Gd₂FeNi in P6₃/mmc, #194; r2SCAN meta-GGA; shear modulus: 22 GPa; Young's modulus: 57 GPa
Cu₄GaAl₇O₁₆ in P2/m, #10; r²SCAN+U; shear modulus: 92 GPa; Young's modulus: 240 GPa
Ba₂Ti₃Nb₄O₁₈ in P2₁/c, #14; r2SCAN meta-GGA; shear modulus: 58 GPa; Young's modulus: 148 GPa
Ho₄Pd₃AgAs₄ in Pm, #6; r2SCAN meta-GGA; shear modulus: 46 GPa; Young's modulus: 120 GPa
Pt3B in P6322; r2SCAN meta-GGA; shear modulus: 34 GPa; Young's modulus: 96 GPa
V3SeCl7 in P3m1; r2SCAN meta-GGA; shear modulus: 10 GPa; Young's modulus: 24 GPa
NdSbSe in P4/nmm, #129; r²SCAN+rVV10; shear modulus: 38 GPa; Young's modulus: 97 GPa
NaCuTe₂ in P4/nmm, #129; r²SCAN+rVV10; shear modulus: 12 GPa; Young's modulus: 31 GPa
Sc₅Hf₃N₈ in R3̄m, #166; r2SCAN meta-GGA; shear modulus: 184 GPa; Young's modulus: 439 GPa
La₂SnO in P4/nmm, #129; r²SCAN+rVV10; shear modulus: 32 GPa; Young's modulus: 84 GPa
ordered Cd₀.₈Zn₀.₂Te in R3m, #160; r²SCAN+rVV10; shear modulus: 15 GPa; Young's modulus: 40 GPa
TiVO₃ in R3̄, #148; r²SCAN+U; shear modulus: 89 GPa; Young's modulus: 231 GPa
NdMgGa in P6̄2m, #189; r2SCAN meta-GGA; shear modulus: 44 GPa; Young's modulus: 106 GPa
Pt₁₁ZnGe₂₄ in P2/m, #10; r2SCAN meta-GGA; shear modulus: 58 GPa; Young's modulus: 149 GPa
NiFe₂Se₄ in C2/m, #12; r2SCAN meta-GGA; shear modulus: 29 GPa; Young's modulus: 74 GPa
Rb₄AuI₃ in Cmmm, #65; r²SCAN+rVV10; shear modulus: 6 GPa; Young's modulus: 15 GPa